Simulation summary

r²SCAN+D3(BJ) predicts that the (110) surface of ScAu2Al in Fm-3m (4.6 Å film) has a surface energy of 1.45 J/m2.
DFT-PBEsol predicts that the (010) face of monoclinic Sm₂OS₂ in #14 (3.5 Å film) has a surface energy of 0.66 J/m2.
HSE12s gives tetragonal In₂Ga₂AlSb₅ in #119 a theoretical band gap of 0.80 eV.
DFT-HSE06 predicts that Ag substituting for Mg in Ba2MgAl7 in P-4m2 (1 in 4) has a substitution energy of -0.06 eV.
DFT (LDA) gives a neutral antimony-on-indium antisite in tetragonal Ti₅In₂Sb in #139 (32-atom cell) a density of states within about 0.4 eV of the Fermi level of 0.891 states/eV per atom.
r²SCAN+D3(BJ)-ATM predicts that the (101̄0) face of hexagonal ScAg₃Zn₂ in #194 (3.9 Å film) has a work function of 3.98 eV.
DFT-r2SCAN predicts that the (112̄0) face of hexagonal Rh₂Sn₃ in #194 (8.3 Å film) has a mean distance to the nearest neighbour of 2.631 Å, a distance between the film's outermost nuclei of 6.530 Å and a shortest distance between two atoms of 2.588 Å.
DFT-HSE06 gives monoclinic FrNa₂LiCu₂P₂ in #12 a mean distance from Cu to its 2 nearest neighbours of 2.245 Å and a mean distance from Li to its 2 nearest neighbours of 2.455 Å.